Calculated properties

- oxygen vacancy (V_O) in the vicinity of the Al2SiO5/GaN(0001) interface, 2.4 Å into the amorphous Al2SiO5 from interface 1, the Ga face, (0001), of GaN against Al2SiO5, total charge 0, reaction: Si-Si + H2 → Si-H + H-Si: HISS (remark: one path at one site in one model; not checked against measurements) energy of the transition state relative to the neutral site alone and H2 in the gas 1.94 eV, energy of the final state relative to the neutral site alone and H2 in the gas -1.11 eV
- near-interface regular Al–O bond, a-Al2O3 on a-SiO2, 0.1 Å into the amorphous Al2O3 from interface 2, total charge 0, reaction: Al-O + H2 → Al-H + H-O: r2SCAN (remark: one path at one site in one model; the bonds that change differ from those named; more than one step, with one saddle converged; not checked against measurements) energy of the transition state relative to the neutral site alone and H2 in the gas 2.48 eV
- vacant O site near the boundary between non-crystalline ZrO2 and non-crystalline Al2O3, 0.6 Å into the amorphous ZrO2 from interface 1, total charge 0, reaction: the O vacancy + H2 → 2 H on its cations: HSE06 (remark: one path at one site in one model; the H2 is bound to the site; an end point may not be fully relaxed; more than one step, with one saddle converged; not checked against measurements) energy of the transition state relative to the neutral site alone and H2 in the gas 0.58 eV